DFT results

Crystal & Space group & Theory & Volume [A^3/atom] \\
\hline
AuCuNiSn & F-43m & PBEsol & 15 \\